Simulation summary

At the ωB97X-D3(BJ) level, gaseous Ni(allyl) (name: (allyl)nickel) shows a Hirshfeld partial charge on nickel of 0.25 e, a net charge on the allyl group from Hirshfeld population analysis of -0.25 e, a Hirshfeld N_α − N_β for the Ni atom of 0.84 and a Hirshfeld spin population on the allyl ligand of 0.15. According to HSE06 on r2SCAN geometries, an O atom (bonded to 3 Ga; 2.61 Å from the defect) at an O vacancy holding one H (charge -1; as H on metal; the missing O was bonded to 3 Ga; nearest metals Ga at 1.3 Å, Ga at 1.6 Å, Ga at 2.6 Å, Ga at 3.5 Å and Ga at 3.5 Å) in amorphous Ga2O3 (a-Ga2O3) (remark: such values missed their lab check; a learned potential made the glass; metals trap two of the electrons, and in HSE06 such forms are almost never as stable as charge +1) has a ¹⁷O quadrupolar coupling constant C_Q of 6.59 MHz. According to r2SCAN+rVV10, a free-standing (001) slab of polar orthorhombic (Pca21) HfO2 with 4 cation layers (polar axis along c, 1×2 cell, 1 O²⁻ moved from the negative to the positive face per 52 Å² cell, face polarity as cut) (remark: not checked against measurements; the film left that phase as it relaxed, and what it became depends on the search) has a mean cation q_Bader (cation layer 1 from the +P face) of 2.57 e, a mean cation q_Bader (cation layer 2 from the +P face) of 2.64 e, a mean cation q_Bader (cation layer 3 from the +P face) of 2.65 e and a mean cation q_Bader (cation layer 4 from the +P face) of 2.57 e. According to ωB97M-V//ωB97X-D3(BJ), gas-phase elimination of an atomic fluorine anion from RuH2F2⁻ to leave RuH2F (remark: not checked against measurements; a species has a lower, rearranged form) has a reaction energy for dissociation at 0 K of 3.48 eV.